DFT (r2SCAN) run on amorphous mixed oxide of indium, gallium and zinc in the atomic proportions 2:3:1, O vacancy holding two H (charge +2) (remark: not checked against measurements; a learned potential made the glass; without the cell's charged background, about 0.2 eV higher per unit of positive charge; with the core hole its sign may differ; some sites include a lasting rearrangement of the glass) finished: O 1s core-level shift ΔEB in the initial-state approximation, averaged over O within 4 Å of the defect excluding hydroxyl groups and referenced to those atoms without the defect (mean value for 8 sites) = 0.20 eV, initial-state ΔEB(O 1s) (mean for non-hydroxyl O within 4 Å of the defect, referenced to the same atoms in the defect-free cell, lowest of 8 sites) = 0.02 eV, O 1s core-level shift ΔEB in the initial-state approximation, averaged over O within 4 Å of the defect excluding hydroxyl groups and referenced to those atoms without the defect (highest value among 8 sites) = 0.28 eV
DD-r2SCAN run on beta-Si3N4 (P63/m), C on N's site next to a vacancy of N, on the N site with 3 Si neighbours at a mean 1.73 Å and the N site with 3 Si neighbours at a mean 1.74 Å, net spin 1 μB at charge -1 and 0 μB at charge -2, in a metastable form at charge -2 (remark: the pair isn't bound at some charges; such values missed their lab check) finished: Franck–Condon relaxation energy in charge state -1 after a vertical transition from charge state -2 = 1.20 eV, Huang–Rhys S of the final charge state -1 after a vertical transition at the geometry of charge state -2 = 29, energy of the effective phonon mode at charge -1, 1D configuration coordinate for the -1/-2 transition = 37 meV, Franck–Condon relaxation energy in charge state -2 after a vertical transition from charge state -1 = 1.17 eV, Huang–Rhys S of the final charge state -2 after a vertical transition at the geometry of charge state -1 = 25, energy of the effective phonon mode at charge -2, 1D configuration coordinate for the -1/-2 transition = 41 meV
r2SCAN+rVV10 run on α-cristobalite SiO2(101) with a single-silanol density of 4.9 nm⁻², reaction O-H* + SnI4 → O-SnI3* + HI (first ligand exchange), slab area 1.63 nm² per cell (remark: not checked against measurements) finished: reactant adsorption energy (negative if bound) = -0.70 eV, ΔE_rxn (separated reactants → separated products) = 0.45 eV, reaction energy ΔE from non-interacting reactants to adsorbed products, desorption not included = 0.07 eV, desorption energy of the gas-phase product = 0.38 eV
transition-state theory on RPBE//r2SCAN+rVV10 run on Ru(10-10) with a terrace F coverage of 1.1 nm⁻², etch step *RuO3 + *F → RuO3F(g) (the Ru is an adatom, and takes F from the terrace), 0.92 nm^2 surface supercell (remark: not checked against measurements; its electronic state is in doubt; r2SCAN+rVV10's magnetism here may be an artefact; the products lie above the transition state) finished: log10(k/s⁻¹) from the start of the reaction path at 25 °C = 7.8, log10(k/s⁻¹) from the start of the reaction path at 250 °C = 9.9, log10(k/s⁻¹) from the start of the reaction path at 600 °C = 11.0
B3LYP-D4/C-PCM run on aqueous OH⁻ cleavage transition state of the Hf-O bond in the HfF3-OHf(OH)3 cluster model of HfO2, 3 further explicit waters, etchant at 1 mol/L, hydrolysis; at this point: Hf-O breaks finished: d(Hf–O) for the bond to the leaving group = 3.281 Å, imag. freq. (abs. value) = 85 cm^-1
PBE0-D3(BJ)/SMD//B3LYP-D4 with 12 explicit outer waters run on formation of [Ge(C2O4)2(OH)(H2O)]⁻ and 2 H2O from [Ge(C2O4)(OH)3(H2O)]⁻ and C2H2O4 in water, ligand, in any protonation state: oxalate (remark: not checked against measurements, and ωB97M-V/SMD's mean absolute error on binding constants is 2.5 log units) finished: logarithm of the equilibrium constant (log_10 K) at 25 °C = 6.3
rev-vdW-DF2 run on CH3C adlayer on the Al-terminated Ni2Al3(10-11) surface, cell cross-section 1.21 nm^2 (remark: the surface itself rearranges) finished: work function at a coverage of 9.1 per nm² = 3.95 eV, mean net charge per adsorbate from Bader analysis, coverage 9.1 per nm² = -1.98 e
B2GP-PLYP-D3(BJ)//ωB97X-D3(BJ) run on the gas-phase dissociative electron attachment e⁻ + ScEt3 → ScEt2⁻ + C2H5 (remark: not checked against measurements) finished: 0 K thermochemical threshold energy = 2.12 eV